Compound, System, Theory, Remark, C 1s CLS (reference: C bonded to 3 H and Al in AlMe2Cl gas) [eV], Initial-state part of the C 1s shift (relative to C bonded to 3 H and Al in gaseous AlMe2Cl) [eV], Final-state (screening) part of the C 1s shift (relative to C bonded to 3 H and Al in gaseous AlMe2Cl) [eV]
"dried amorphous SiO2, with strained, exposed Si and 1.4 free OH per nm²", "C atom (bonded to 3 H and Al; one of 2 alike) of intact adsorbed AlMe2Cl, coverage 0.69 per nm²", r²SCAN ΔSCF on r²SCAN+rVV10 geometries, "not checked against measurements; one small patch, and a learned potential made the glass; the surface is metastable, as it has a lower form; at best metastable, as a reacted form is lower", -0.50, 0.14, -0.64